DFT results

Pt2S2Se4V in #156, opposite spins on successive (10-10) layers | rev-vdW-DF2 | mean density of states in a window of roughly ±0.4 eV centred on E_F 0.439 states/eV per atom | maximum spin magnetic moment on a single atom 1.147 μB | energy relative to the solution obtained from ferromagnetic initial spins 61.12 meV per V atom
ReS2Te2W in #8, under 6 GPa | DFT-LDA | mean density of states in a window of roughly ±0.4 eV centred on E_F 0.210 states/eV per atom
S3Se5Ti3V in #156 | DFT-LDA | mean density of states in a window of roughly ±0.4 eV centred on E_F 0.548 states/eV per atom | spin polarization P close to the Fermi level -7.10 % | maximum spin magnetic moment on a single atom 0.563 μB
Mo9Ta2 in #12 | DFT-LDA | mean density of states in a window of roughly ±0.4 eV centred on E_F 0.536 states/eV per atom
CoHf4P in #124, lattice fixed to that of Nb4CoP | optB88-vdW | mean density of states in a window of roughly ±0.4 eV centred on E_F 0.849 states/eV per atom
Au5Cu5Sn2 in #3, under 2.5 GPa | r2SCAN meta-GGA | mean density of states in a window of roughly ±0.4 eV centred on E_F 0.274 states/eV per atom
O7Sc2Sr3 in #139, ε_biax = +1.5% in the (001) plane, all other strains zero | GGA-PBEsol | mean density of states in a window of roughly ±0.4 eV centred on E_F 0.918 states/eV per atom | E_strain 4.927 meV atom⁻¹ | average in-plane normal stress (+ tensile, − compressive) 3.813 GPa
Ru5Sn2Si in Fmmm, on the lattice of Fe5Sn2Si | GGA-PBEsol | mean density of states in a window of roughly ±0.4 eV centred on E_F 0.802 states/eV per atom